Simulation summary

lanthanum copper oxysulfide (LaCuOS) in #129, under biaxial strain of +2% in the (001) plane, other dimensions fixed
functional: GGA-PBEsol
energy relative to the unstrained cell: 8.859 meV/atom
mean in-plane stress, positive in tension: 4.375 GPa

AgY2Ge2 in #127, under biaxial strain of +2% in the (100) plane, other dimensions fixed
functional: GGA-PBEsol
energy relative to the unstrained cell: 10.03 meV/atom
mean in-plane stress, positive in tension: 3.581 GPa

ordered Hf0.75Zr0.25O2 in #38, +1% uniaxial deformation along [001]
functional: GGA-PBE
energy relative to the unstrained cell: 0.738 meV/atom
uniaxial stress, positive in tension: 2.444 GPa

Hg5Zn3S7Se in P3m1, -1.5% biaxial strain in the (11-20) plane
functional: PET-MAD-S 1.6 (machine-learned potential)
energy relative to the unstrained cell: 2.828 meV/atom
mean in-plane stress, positive in tension: -1.250 GPa

O3-type sodium chromium oxide, -3% uniaxial deformation along [1-100]
functional: MACE-MPA-0+D3(BJ) (machine-learned potential)
remark: not the ground state
energy relative to the unstrained cell: 7.207 meV/atom
uniaxial stress, positive in tension: -7.243 GPa

SiC7 in #215, ε_biax = +1% in the (001) plane
functional: GGA-PBE
energy relative to the unstrained cell: 3.282 meV/atom
mean in-plane stress, positive in tension: 7.682 GPa

Ti3CN2 in #164, +4.5% shear, axes [0001] and [11-20]
functional: GFN1-xTB (tight binding)
energy relative to the unstrained cell: 6.463 meV/atom
shear stress: 4.842 GPa

BaCaTi2O6 in Amm2, -1% biaxial strain in the (001) plane
functional: PET-OMAD-S (machine-learned potential)
energy relative to the unstrained cell: 2.634 meV/atom
mean in-plane stress, positive in tension: -3.551 GPa

ScAl3O6 in Cm, +1% biaxial strain in the (100) plane
functional: rigid-ion Morse (force field)
energy relative to the unstrained cell: 0.445 meV/atom
mean in-plane stress, positive in tension: 0.753 GPa

rock-salt sodium bromide in #225, ε_biax = +0.75% in the (111) plane
functional: PBE+SOC
energy relative to the unstrained cell: 0.344 meV/atom
mean in-plane stress, positive in tension: 0.260 GPa

SnGe9Si2 in #156, ε_biax = +2.4% in the (0001) plane
functional: GFN1-xTB (tight binding)
energy relative to the unstrained cell: 11.36 meV/atom
mean in-plane stress, positive in tension: 2.978 GPa

ordered Sn0.25Si0.25Ge0.5 in #186, ε_biax = +1.6% in the (0001) plane
functional: MACE-MPA-0 (machine-learned potential)
energy relative to the unstrained cell: 4.829 meV/atom
mean in-plane stress, positive in tension: 1.837 GPa

Mg2ZnO3 in #12, ε_biax = -2% in the (010) plane
functional: PET-OMAD-S (machine-learned potential)
energy relative to the unstrained cell: 9.054 meV/atom
mean in-plane stress, positive in tension: -7.710 GPa

GaS, sheet, +0.8% uniaxial strain in its plane, at right angles to a shortest lattice vector
functional: PET-OMat-S (machine-learned potential)
energy relative to the unstrained cell: 0.433 meV/atom
uniaxial stress, positive in tension: 0.595 N/m

Ti2NbWCo8 in #25, under biaxial strain of +2% in the (010) plane, other dimensions fixed
functional: GGA-PBEsol
remark: doubtful
energy relative to the unstrained cell: 15.13 meV/atom

ReO3-type aluminium trifluoride, ε_biax = -2% in the (001) plane
functional: WC
energy relative to the unstrained cell: 10.80 meV/atom
mean in-plane stress, positive in tension: -7.696 GPa